Simulation summary

| Formula | Space group | System | Method | net spin moment [Bohr magnetons per atom] |
|---|---|---|---|---|
| (001) GdRu4Sn6 surface | I-42m, #121 | 9.8 Å film | DFT (r2SCAN) | 0.67 |
| YCoSb2 | P4/nmm, #129 | - | hybrid DFT (HSE06) | 0.46 |
| CeCoSb2 | P4/nmm | - | DFT (LDA) | 0.21 |
| (110) MgNbCo2 surface | Fm-3m, #225 | 6.3 Å film | DFT-PBEsol | 0.00 |
| (100) Sr2CuGe2O7 surface | P-42_1m, #113 | 4.1 Å film | r²SCAN+D3(BJ) | 0.08 |
| (11-20) CoAu2AgIn surface | P3m1, #156 | 6.5 Å film | HISS | 0.41 |
| 1T-CrTe2 | P-3m1 | sheet, 2 layers | DFT-PBEsol | 0.81 |
| CuSn3O4 | I4mm, #107 | - | r²SCAN+D3(BJ) | 0.12 |